Computed values

compound & space group & case & functional & remark & result \\
\hline
Be1 Cd1 P4 Si2 & I$\bar{4}$ & - & r²SCAN & - & Be–P nearest-neighbor distance 2.23 Å; Si–P nearest-neighbor distance 2.25 Å; Cd–P nearest-neighbor distance 2.50 Å \\
Cu1 Nb13 O33 & C2/m & conduction electrons & r2SCAN + SOC & The undoped crystal's own electrons and holes change the coefficient by 10 μV/K or more up to 10¹⁸ per cm³ at 900 K, and the second set's often at heavier doping and lower temperature too. Those values hang on the gap, and on giving electrons and holes the same relaxation time. r2SCAN usually makes a gap too narrow. HSE06 gives these bands a gap of 1.96 eV & thermoelectric power at 300 K and a carrier density of 1e+18 cm⁻³ -520 μV K⁻¹; thermoelectric power at 300 K and a carrier density of 1e+19 cm⁻³ -321 μV K⁻¹; thermoelectric power at 300 K and a carrier density of 1e+20 cm⁻³ -121 μV K⁻¹; thermoelectric power at 300 K and a carrier density of 1e+21 cm⁻³ -26 μV K⁻¹ \\
BiZnO2F & P4mm & - & r2SCAN + SOC & - & electrical conductivity per relaxation time σ/τ of the undoped material at 900 K 0.0022 ×10¹⁸ per Ω m s \\
Al2 As3 In1 & Cc & - & r2SCAN+rVV10 & without LO-TO splitting & highest optical phonon frequency at Γ 363 1/cm \\
half-Heusler NbCoSn & - & - & r²SCAN & - & electron Fröhlich coupling constant 0.363; electron polaron binding energy E$_{p}$ 14 meV; electron effective mass including polaronic renormalisation 1.5 m_e; average longitudinal optical (LO) phonon energy 39 meV \\
Au1 P1 & Imma & - & r2SCAN + SOC & The undoped crystal's own electrons and holes change the coefficient by 10 μV/K or more up to 10¹⁸ per cm³ at 600 K and up to 10¹⁹ at 900 K, and the second set's often at heavier doping and lower temperature too. Those values hang on the gap, and on giving electrons and holes the same relaxation time. r2SCAN usually makes a gap too narrow. HSE06 gives these bands a gap of 1.19 eV & intrinsic σ/τ along the a axis at 600 K 0.011 ×10¹⁸ per Ω m s; intrinsic σ/τ along the a axis at 900 K 0.25 ×10¹⁸ per Ω m s; b-axis electrical conductivity per relaxation time σ/τ of the undoped material at 600 K 0.0076 ×10¹⁸ per Ω m s; b-axis electrical conductivity per relaxation time σ/τ of the undoped material at 900 K 0.17 ×10¹⁸ per Ω m s; relaxation-time-normalized electrical conductivity of the undoped crystal parallel to the c axis at 600 K 0.0034 ×10¹⁸ per Ω m s; relaxation-time-normalized electrical conductivity of the undoped crystal parallel to the c axis at 900 K 0.078 ×10¹⁸ per Ω m s \\
ZnTiN2 & I-42d & - & r²SCAN & - & r.m.s. amplitude of thermal vibration of Zn along the c-axis at T = 298 K 0.083 Å; square root of the mean-square displacement (MSD) of Zn along an axis normal to c at 298 K 0.078 Å; r.m.s. amplitude of thermal vibration of Ti along the c-axis at T = 298 K 0.065 Å; square root of the mean-square displacement (MSD) of Ti along an axis normal to c at 298 K 0.064 Å; r.m.s. amplitude of thermal vibration of N along the c-axis at T = 298 K 0.078 Å; square root of the mean-square displacement (MSD) of N along an axis normal to c at 298 K 0.073 Å \\
BaAu2(SO4)4 & C2/m & - & r²SCAN & without LO-TO splitting & highest optical phonon frequency at Γ 1309 1/cm \\